Calculated properties

Calculations on the reaction Pt(CH2CHCH2)2* → Pt(CH2CHCH2)(CH2CHCH)* + H* on Si-terminated PtSi(011) (axes b < a < c) precovered with 3.8 CH3 per nm² (1.58 nm² of surface per periodic cell) with rev-vdW-DF2 (remark: this method missed its lab check on clean surfaces' barriers; the layer rearranges into a higher form than its reference, and a lower one may exist; the barrier may be too high, as the path starts above the reactants' lowest state; the barrier may be too low, as DFT didn't follow the whole path) yield an activation barrier from the adsorbed reactant of 1.38 eV.

With binary-encounter-Bethe (BEB) theory on G0W0 levels//ωB97X-D3(BJ), we obtain for gaseous XeF (name: xenon monofluoride) (remark: not checked against measurements) a total electron-impact ionization cross section at 15 eV of 0.562 Å², a total electron-impact ionization cross section at 20 eV of 1.97 Å², a total electron-impact ionization cross section at 30 eV of 3.90 Å², a total electron-impact ionization cross section at 50 eV of 5.56 Å², a total electron-impact ionization cross section at 70 eV of 5.97 Å² and a total electron-impact ionization cross section at 100 eV of 5.89 Å².